formula & symmetry & system & theory & remark & result \\
\hline
Ag1 Cu1 Y3 Zn1 & No. 139 & - & r2SCAN & doubtful: the k-mesh, or the interpolation on it, may be too coarse & ΔE_mix vs. P4/mmm Y3CuZn2 and P4/mmm Y3CuAg2 7.345 meV atom⁻¹ \\
BaAu4As2 & - & (100) film, about 12 Å thick (on the ordered crystal's own axes) & PBEsol & - & a-axis lattice constant 6.165 Å; lattice constant b 6.613 Å; average distance from each atom to its closest neighbor 2.601 Å; thickness excluding van der Waals radii 11.02 Å \\